Computed values

With r²SCAN, we obtain for Ca5Ta4O15 (P-3c1) (at 600 K) a frequency below which heat is carried in 100 nm grains (50%) of 57 cm-1 and a frequency below which heat is carried in 100 nm grains (90%) of 274 cm-1.
Calculations on Mn2ScInO6 (R3) (at 600 K) with r2SCAN+U yield a frequency below which heat is carried in 100 nm grains (50%) of 83 cm-1 and a frequency below which heat is carried in 100 nm grains (90%) of 210 cm-1.
Calculations on yavapaiite-type BaGeP2O8 (C2/m) (at 300 K) with r²SCAN yield a frequency below which heat is carried in 100 nm grains (50%) of 113 cm-1 and a frequency below which heat is carried in 100 nm grains (90%) of 354 cm-1.
Calculations on strontium silver platinum oxide (Sr2AgPtO6) (P21/c) (at 300 K) with r²SCAN yield a frequency below which heat is carried in 100 nm grains (50%) of 59 cm-1 and a frequency below which heat is carried in 100 nm grains (90%) of 167 cm-1.
Calculations on La2TeS2 (P-3m1) (at 600 K) with r2SCAN+rVV10 yield a frequency below which heat is carried in 100 nm grains (50%) of 57 cm-1 and a frequency below which heat is carried in 100 nm grains (90%) of 103 cm-1.
Calculations on strontium mercury oxide (SrHgO2) (R-3m) (at 300 K) with r²SCAN yield a frequency below which heat is carried in 100 nm grains (50%) of 54 cm-1 and a frequency below which heat is carried in 100 nm grains (90%) of 143 cm-1.
With r2SCAN+rVV10, we obtain for GeTeSe (C2/m) (at 300 K) a frequency below which heat is carried in 100 nm grains (50%) of 60 cm-1 and a frequency below which heat is carried in 100 nm grains (90%) of 104 cm-1.
With r²SCAN, we obtain for strontium phosphide (Sr3P14) (P21/c) (at 600 K) a frequency below which heat is carried in 100 nm grains (50%) of 40 cm-1 and a frequency below which heat is carried in 100 nm grains (90%) of 101 cm-1.
With r²SCAN, we obtain for neodymium technetium oxide (Nd2Tc2O7) (Fd-3m) (at 600 K) a frequency below which heat is carried in 100 nm grains (50%) of 67 cm-1 and a frequency below which heat is carried in 100 nm grains (90%) of 270 cm-1.
Calculations on As2Te2S (P-1) (at 300 K) with r2SCAN+rVV10 yield a frequency below which heat is carried in 100 nm grains (50%) of 28 cm-1 and a frequency below which heat is carried in 100 nm grains (90%) of 88 cm-1.
With r²SCAN, we obtain for CeOs4B4 (P42/n) (at 300 K) a frequency below which heat is carried in 100 nm grains (50%) of 89 cm-1 and a frequency below which heat is carried in 100 nm grains (90%) of 175 cm-1.
Calculations on calcium tantalum tungsten oxide (CaTaWO6) (P42nm) (at 300 K) with r2SCAN+U yield a frequency below which heat is carried in 100 nm grains (50%) of 79 cm-1 and a frequency below which heat is carried in 100 nm grains (90%) of 232 cm-1.
With r²SCAN, we obtain for RhLi4SbO6 (C2) (at 300 K) a frequency below which heat is carried in 100 nm grains (50%) of 83 cm-1 and a frequency below which heat is carried in 100 nm grains (90%) of 259 cm-1.
Calculations on lanthanum copper iron oxide (La2CuFeO6) (R-3) (at 300 K) with r2SCAN+U yield a frequency below which heat is carried in 100 nm grains (50%) of 142 cm-1 and a frequency below which heat is carried in 100 nm grains (90%) of 464 cm-1.
With r²SCAN, we obtain for barium zinc ruthenium oxide (Ba3ZnRu2O9) (P63/mmc) (at 600 K) a frequency below which heat is carried in 100 nm grains (50%) of 62 cm-1 and a frequency below which heat is carried in 100 nm grains (90%) of 342 cm-1.
Calculations on Sr2BN2Cl (Pnma) (at 300 K) with r²SCAN yield a frequency below which heat is carried in 100 nm grains (50%) of 61 cm-1 and a frequency below which heat is carried in 100 nm grains (90%) of 141 cm-1.
Calculations on barium copper oxide (Ba2Cu3O5) (Cmmm) (at 300 K) with r²SCAN yield a frequency below which heat is carried in 100 nm grains (50%) of 85 cm-1 and a frequency below which heat is carried in 100 nm grains (90%) of 251 cm-1.
Calculations on BaGeV2O8 (P-3) (at 600 K) with r²SCAN yield a frequency below which heat is carried in 100 nm grains (50%) of 106 cm-1 and a frequency below which heat is carried in 100 nm grains (90%) of 412 cm-1.
Calculations on PtP2O6 (Pmna) (at 600 K) with r²SCAN yield a frequency below which heat is carried in 100 nm grains (50%) of 80 cm-1 and a frequency below which heat is carried in 100 nm grains (90%) of 223 cm-1.
Calculations on RbLaSe4 (P4/nbm) (at 300 K) with r2SCAN+rVV10 yield a frequency below which heat is carried in 100 nm grains (50%) of 44 cm-1 and a frequency below which heat is carried in 100 nm grains (90%) of 97 cm-1.
With r2SCAN+U, we obtain for lanthanum cobalt gallium oxide (La2CoGaO6) (R-3) (at 600 K) a frequency below which heat is carried in 100 nm grains (50%) of 105 cm-1 and a frequency below which heat is carried in 100 nm grains (90%) of 397 cm-1.
Calculations on calcium zinc nitride (Ca2ZnN2) (I4/mmm) (at 600 K) with r²SCAN yield a frequency below which heat is carried in 100 nm grains (50%) of 124 cm-1 and a frequency below which heat is carried in 100 nm grains (90%) of 285 cm-1.
Calculations on AlPbIO6 (P312) (at 600 K) with r²SCAN yield a frequency below which heat is carried in 100 nm grains (50%) of 106 cm-1 and a frequency below which heat is carried in 100 nm grains (90%) of 401 cm-1.
With r²SCAN, we obtain for calcium-ferrite-type CaGa2O4 (Pnma) (at 300 K) a frequency below which heat is carried in 100 nm grains (50%) of 116 cm-1 and a frequency below which heat is carried in 100 nm grains (90%) of 266 cm-1.